Task: estimate the TASK result for interstitial H near the interface of HfO2/SiO2 on Si(001) (0.5 Å into the amorphous SiO2 from interface 4, the lower (001) face of Si against SiO2, bonded to 1 O at charge +1, bonded to 1 Si at charge -1) (remark: one site in one model; a metastable level in HSE06; its rebonding leaves an atom further out short of a bond; its depth differs with its charge; the same calculation in HSE06 missed its lab check).
Answer: transition level above valence band of Si (+1/0) 0.75 eV

Q: What does r²SCAN give for a near-interface Si vacancy with added H at Si3N4 on Si(001) (1.2 Å on the silicon side of interface no. 1) (remark: one site in one model; a metastable level in HSE06; the passivant doesn't stay bonded at the defect; includes a wider rearrangement of the stack; its rebonding leaves an atom further out short of a bond; its depth differs with its charge; the same calculation in HSE06 missed its lab check)?
A: The transition level above valence band of Si (+1/0) is 0.05 eV.

Q: What does r²SCAN give for an O vacancy near the interface of Si4O5N2 on Si(001) (4.7 Å into the amorphous Si4O5N2 from interface 1, at a site bonded to 2 Si) (remark: one site in one model; the defect moves or rebonds away from this site; its rebonding leaves an atom further out short of a bond; the same calculation in HSE06 missed its lab check)?
A: The transition level above valence band of Si (+1/0) is 0.10 eV.

Task: estimate the r²SCAN result for a Si vacancy close to the Si(001)/SiO2 interface in model no. 2 (2.7 Å on the silicon side of interface no. 1) (remark: one site in one model; includes a wider rearrangement of the stack; the same calculation in HSE06 missed its lab check).
Answer: transition level above valence band of Si (0/-1) 0.36 eV